r²SCAN+rVV10 predicts that a free-standing (100) film of 4 cation layers cut from monoclinic (P21/c) HfO2 (bare) (remark: not checked against measurements) has a mean bond length in cation layer 1 (counted from the surface, mean of both faces) of 2.073 Å and a mean bond length in cation layer 2 (counted from the surface, mean of both faces) of 2.121 Å.
r²SCAN+rVV10 gives an isolated slab with 8 metal-atom layers built from bulk ferroelectric Pca21 ZrO2 in the (011) orientation (polar c direction, ε∥ = +1.5% (biaxial), each 39 Å² cell carrying 1 extra OH⁻ on its positive surface and 1 extra H⁺ on its negative surface) (remark: not checked against measurements) a mean bond length in cation layer 1 (counted from the polarization's positive face) of 2.098 Å, a mean bond length in cation layer 2 (counted from the polarization's positive face) of 2.155 Å, a mean bond length in cation layer 3 (counted from the polarization's positive face) of 2.159 Å, a mean bond length in cation layer 4 (counted from the polarization's positive face) of 2.156 Å, a mean bond length in cation layer 5 (counted from the polarization's positive face) of 2.153 Å and a mean bond length in cation layer 6 (counted from the polarization's positive face) of 2.151 Å.
r²SCAN+rVV10 predicts that an isolated slab with 6 metal-atom layers built from bulk ferroelectric Pca21 Hf0.5Zr0.5O2 in the (001) orientation (slab with 1 NH3 taken up per side in a 26 Å² cell, c as the polar axis, Hf planes alternating with Zr planes, positive/negative faces defined as cut) (remark: not checked against measurements; the film left that phase as it relaxed, and what it became depends on the search) has a mean bond length in cation layer 1 (counted from the polarization's positive face) of 2.102 Å, a mean bond length in cation layer 2 (counted from the polarization's positive face) of 2.117 Å, a mean bond length in cation layer 3 (counted from the polarization's positive face) of 2.120 Å, a mean bond length in cation layer 4 (counted from the polarization's positive face) of 2.120 Å, a mean bond length in cation layer 5 (counted from the polarization's positive face) of 2.117 Å and a mean bond length in cation layer 6 (counted from the polarization's positive face) of 2.098 Å.